| compound | system | theory | remark | result |
|---|---|---|---|---|
| aqueous cleavage of the In-O bond of In(OH)2(H2O)-OZn(OH)(H2O)2 (a cluster model of an oxide of In, Ga, Zn or Sn, such as IGZO or ITO) by H3PO4 | with 3 extra explicit water molecules and 1 M etchant, route where the new group first attaches to the metal | PBE0-D3(BJ)/SMD//B3LYP-D4 | this method missed its lab check; in ωB97M-V/SMD it lies below a neighboring minimum, so is no barrier from that side; includes the metal's uptake of water; the metal may hold too few waters; forms with a further bridge, which can be much lower, were left out | relative free energy of the second transition structure (H transfer) at 25 °C, with the sum of the isolated reactants set to zero -61.6 kJ/mol |
| the aqueous cleavage of the Si-Si bond of Si(BH3⁻)(SiH3)(OH)-SiH3 (a cluster model of silicon with boron) by water | 3 further explicit waters, in pure water, direct path with no adduct | LC-ωPBE-D3(BJ)/SMD//B3LYP-D4 | this method missed its lab check; in ωB97M-V/SMD it lies below a neighboring minimum, so is no barrier from that side | ΔG(separated reactants → TS2) at 25 °C with 2 H transfers in TS2 97.2 kJ/mol |
| Si(NHSiH3)(OSiH3)(OH)-OSiH3 + HF2⁻ reaction in water (Si–O cleavage, silicon oxynitride cluster model) | associative attack at 1 molar etchant, with 3 more water molecules included explicitly | ωB97M-V/C-PCM//B3LYP-D4 | this method missed its lab check; in ωB97M-V/SMD it lies below a neighboring minimum, so is no barrier from that side; the vibrations don't confirm a saddle | relative free energy of the second transition structure (H transfer) at 25 °C, with the sum of the isolated reactants set to zero 31.1 kJ/mol |
| hydrolysis of the B–O bond in the B2O3 cluster model B(OH)2-OB(OH)2 by H2O in aqueous solution | microsolvated by 3 additional waters, in pure water, associative channel | r2SCAN-D4/SMD//B3LYP-D4 | this method missed its lab check; in ωB97M-V/SMD it lies below a neighboring minimum, so is no barrier from that side | relative free energy of the second transition structure (H transfer) at 25 °C, with the sum of the isolated reactants set to zero 25.8 kJ/mol; free energy of the H-transfer transition state TS3 relative to the isolated reactants at 25 °C 34.3 kJ/mol |
| HF-induced Si–H bond breaking in the silicon model cluster SiH(SiH3)2–H in water | associative attack at 1 molar etchant, with 3 more water molecules included explicitly | ωB97M-V/SMD//B3LYP-D4 | this method missed its lab check; in ωB97M-V/SMD it lies below a neighboring minimum, so is no barrier from that side | Gibbs energy change from the separated reactants to transition state 2 (Si–H bond scission accompanied by hydrogen transfer) at 25 °C 81.8 kJ/mol |
| aqueous-phase hydrolysis of the Si-C linkage by H3O⁺ in the Si(OSiH3)(OH)2-CH3 cluster representing a low-κ organosilicate dielectric | 3 more waters included explicitly, 1 mol dm⁻³ etchant, proceeds dissociatively | PBE0-D3(BJ)/SMD//B3LYP-D4 | this method missed its lab check; no saddle was found, so a constrained structure stands in for it; in ωB97M-V/SMD it lies below a neighboring minimum, so is no barrier from that side; probably too high, as the hydronium must stay beside the bond | Gibbs free energy of TS2 (Si–O bond formation with H transfer) relative to the separated reactants at 25 °C 155.7 kJ/mol |
| the aqueous cleavage of the B-O bond of B(OH)F-OSi(OH)3 (a cluster model of borosilicate glass) by F⁻ | 3 further explicit waters, etchant at 1 mol/L, associative path | LC-ωPBE-D3(BJ)/SMD//B3LYP-D4 | this method missed its lab check; no saddle was found, so a constrained structure stands in for it | Gibbs energy of the B–O cleavage transition state (TS2) at 25 °C measured from the reactants at infinite separation 70.9 kJ/mol |
| the aqueous cleavage of the Ge-H bond of GeH(SiH3)(OH)-H (a cluster model of SiGe) by OH⁻ | 3 further explicit waters, etchant at 1 mol/L, associative path | r2SCAN-D4/SMD//B3LYP-D4 | this method missed its lab check; no saddle was found, so a constrained structure stands in for it | Gibbs energy of the Ge–H cleavage transition state (TS2) at 25 °C measured from the reactants at infinite separation 93.9 kJ/mol |